Computed values

When H2 adsorbed on a full inhibitor layer of CF3COOH (bound by CF3COOH + OH* → C2O2F3* + H2O; 3.4 per nm²) on amorphous SiO2 with 4.1 OH/nm² (simulation cell cross-section 1.45 nm²) is calculated with ωB97M-V//r²SCAN+rVV10 (remark: r2SCAN+rVV10 missed its lab check on layers' densities and losses; one patch of a glass that a learned potential made; the slab has a lower form), the molecular adsorption energy, E(surface + molecule) − E(surface) − E(molecule) is -0.12 eV. When H2O adsorbed on a full inhibitor layer of pivalic acid (bound by tBuCOOH + OH* → C5H9O2* + H2O; 3.3 per nm²) on amorphous HfO2 with 6.7 OH/nm² (simulation cell cross-section 1.19 nm²) is calculated with rev-vdW-DF2//r²SCAN+rVV10 (remark: r2SCAN+rVV10 missed its lab check on layers' densities and losses; includes a rearrangement of the surface; one patch of a glass that a learned potential made), the molecular adsorption energy, E(surface + molecule) − E(surface) − E(molecule) is -0.80 eV. We ran r²SCAN+rVV10 on Mo(CO)6 adsorbed on a full inhibitor layer of 1,2,4-triazole (bound by triazole → C2H2N3* + ½ H2; 5.6 per nm²) on pristine (100) surface of TiN (simulation cell cross-section 1.78 nm²) (remark: not checked against measurements) and found that its molecular adsorption energy, E(surface + molecule) − E(surface) − E(molecule) is -0.67 eV. When tricarbonyl(trimethylenemethane)ruthenium adsorbed on clean (111) facet of Cu (simulation cell cross-section 0.88 nm²) is calculated with r²SCAN+rVV10 (remark: a lower, reacted state exists), the molecular adsorption energy, E(surface + molecule) − E(surface) − E(molecule) is -0.74 eV.